First-principles data

We ran r2SCAN on Ca₃Al₂As₄ (calcium aluminum arsenide) [C2/c, No. 15] and found that its elastic shear modulus is 34 GPa and its Young modulus is 85 GPa.

When the Ca-Sc-Bi compound CaScBi [P4/nmm, No. 129] is calculated with r2SCAN, the elastic shear modulus is 30 GPa and the Young modulus is 74 GPa.

We ran r2SCAN+U on BaCuO2 [P4/mmm] and found that its elastic shear modulus is 63 GPa and its Young modulus is 159 GPa.

When Rb2VO3 [Cmce] is calculated with r2SCAN+U, the elastic shear modulus is 16 GPa and the Young modulus is 43 GPa.

We ran r2SCAN on ScNi₄P₃ (scandium nickel phosphide) [Pnma, No. 62] and found that its elastic shear modulus is 81 GPa and its Young modulus is 208 GPa.

We ran r2SCAN+rVV10 on ordered Hg₀.₂₅Cd₀.₇₅Te [I-42m, No. 121] and found that its elastic shear modulus is 14 GPa and its Young modulus is 37 GPa.

We ran r2SCAN on the Rb-Mg-Ga compound Rb₂Mg₅Ga₃ [I4/mmm, No. 139] and found that its elastic shear modulus is 10 GPa and its Young modulus is 25 GPa.

We ran r2SCAN on m-Nb₁₂O₂₉ and found that its elastic shear modulus is 63 GPa and its Young modulus is 168 GPa.

Measurements on Ge3N4 (γ, spinel, Fd-3m) find a shear modulus of 141 GPa (nanoindentation). We ran r2SCAN on Ge₃N₄ (germanium(IV) nitride) [P31c, No. 159] and found that its elastic shear modulus is 99 GPa and its Young modulus is 253 GPa.

We ran r2SCAN on Ta₉O₂₅P [I-4, No. 82] and found that its elastic shear modulus is 89 GPa and its Young modulus is 231 GPa.

We ran PBEsol on the Li-Ag compound Li₅Ag [C2/m, No. 12] and found that its elastic shear modulus is 9 GPa and its Young modulus is 24 GPa.

We ran r2SCAN on the Fe-Ir compound Fe₅Ir₄ [I4/mmm, No. 139] and found that its elastic shear modulus is 89 GPa and its Young modulus is 238 GPa.

We ran r2SCAN+rVV10 on orthorhombic silicon(IV) sulfide and found that its elastic shear modulus is 8 GPa and its Young modulus is 21 GPa.

When Y₄Ga₂O (yttrium gallium oxide) [P2₁/m, No. 11] is calculated with PBEsol, the elastic shear modulus is 27 GPa and the Young modulus is 72 GPa.

When the Sc-Pd-Cu compound Sc₄Pd₃Cu [P4/mmm, No. 123] is calculated with r2SCAN, the elastic shear modulus is 44 GPa and the Young modulus is 117 GPa.

Experiment gives ZrO2 (monoclinic, P21/c) a shear modulus of 96.3 GPa (polycrystal, 298 K). Experiment gives ZrO2 (phase not stated) a Young's modulus of 200 GPa. We ran r2SCAN+rVV10 on orthorhombic-I zirconium oxide [Pbca, No. 61] and found that its elastic shear modulus is 113 GPa and its Young modulus is 291 GPa.

When rock-salt strontium sulphide [Fm-3m, No. 225] is calculated with r2SCAN, the elastic shear modulus is 35 GPa and the Young modulus is 86 GPa.

When EuEr₂S₄ (europium erbium sulfide) [Pnma, No. 62] is calculated with r2SCAN, the elastic shear modulus is 37 GPa and the Young modulus is 94 GPa.

We ran r2SCAN+U on CaV₂P₂O₈F₂ [C2, No. 5] and found that its elastic shear modulus is 42 GPa and its Young modulus is 109 GPa.

We ran r2SCAN on Ca2YSe3 [P-3m1] and found that its elastic shear modulus is 41 GPa and its Young modulus is 100 GPa.

We ran r2SCAN on CaNiBN [P4/nmm] and found that its elastic shear modulus is 81 GPa and its Young modulus is 204 GPa.

We ran r2SCAN on CaIrO₃ (calcium iridate) [Cmcm, No. 63] and found that its elastic shear modulus is 82 GPa and its Young modulus is 214 GPa.

When V₄SiC₂ [Cmcm, No. 63] is calculated with r2SCAN, the elastic shear modulus is 127 GPa and the Young modulus is 324 GPa.

When ordered In₀.₂₅Al₀.₇₅As [P-43m, No. 215] is calculated with r2SCAN, the elastic shear modulus is 40 GPa and the Young modulus is 101 GPa.